Computed values

r2SCAN+D3(BJ) run on monoclinic Ga₃AlN₃P [Pm], As_N (site 1 of 3), 1/12 substitution finished: substitution energy = 2.31 eV
hybrid DFT (HSE06) run on tetragonal Li₂Cu₂TiS₄ [I4̄2m] finished: volume = 19.2 Å³/atom
hybrid DFT (HSE06) run on orthorhombic TlCuHfS₃(110) [Cmcm], slab thickness = 10.6 Å finished: electron affinity = 3.39 eV
HSE12 run on hexagonal Zr₃CoNi₂Al₃(101̄0) [P6̄2m], slab thickness = 17.6 Å finished: density of states within about 0.2 eV of the Fermi level = 0.455 states/eV per atom
optB88-vdW run on tetragonal Pt₅Pd₃(110) [P4/mmm], slab thickness = 7.8 Å finished: work function = 5.68 eV
DFT (r2SCAN) run on orthorhombic WRhAl₂ [Cmmm] finished: volume = 14.3 Å³/atom
DFT (r2SCAN) run on cubic Nb₆WRh [Pm3̄], v_W⁰, 32-atom simulation cell finished: density of states within about 0.4 eV of the Fermi level = 0.996 states/eV per atom
DFT (r2SCAN) run on orthorhombic Ni₂VP₃ [Pmc2₁] finished: energy of formation = -0.59 eV/atom
DFT (PBEsol) run on tetragonal YAgSe₂ [P4̄2₁m] (remark: doubtful) finished: static permittivity = 18.1
DFT (PBEsol) run on Sc4RhPd2Ga [R-3m], (10-10) surface, 5.3 Å film finished: density of states within about 0.2 eV of the Fermi level = 0.862 states/eV per atom
DFT (r2SCAN) run on double perovskite LiLa₂SbO₆(010), slab thickness = 11.5 Å finished: electron affinity = 3.07 eV
optB88-vdW run on orthorhombic Hf₃Co₂Cu₂Au [Ama2] finished: density of states within about 0.4 eV of the Fermi level = 0.690 states/eV per atom
MVS run on monoclinic americium(II) iodide [P2₁/c] finished: net moment = 2.33 μB/atom
SCAN run on rhombohedral Al₄Ti₂C₅ [R3̄m], v_Ti⁰, 33-atom supercell, elemental reference states (remark: doubtful: it includes the strain energy of another functional's geometry) finished: defect formation energy = 8.12 eV
DFT (LDA) run on tetragonal CsCdBr₂Cl [P4/mmm] finished: mean electron mass = 0.16 m_e
DFT (PBEsol) run on Ruddlesden-Popper Sr₃Fe₂O₆ [I4/mmm], Cd_Fe, 1/8 substitution (remark: not the ground state; doubtful) finished: spin polarisation near the Fermi level = -63.61 %